Crystal & Symmetry & Method & ⟨d⟩ from the Pt site to its 6 NNs [Å] \\
\hline
HfPt$_4$S$_{10}$ (hafnium platinum sulfide) & C2/m & r2SCAN+rVV10 & 2.396 \\
ZrPtS$_4$ (zirconium platinum sulfide) & Cm & r2SCAN+D3(BJ) & 2.457 \\
Pt$_2$S$_4$Se$_4$TiZr & C2/m & r2SCAN+D3(BJ) & 2.458 \\
HfPtSe$_2$Te$_2$ & Pm & r2SCAN+D3(BJ) & 2.647 \\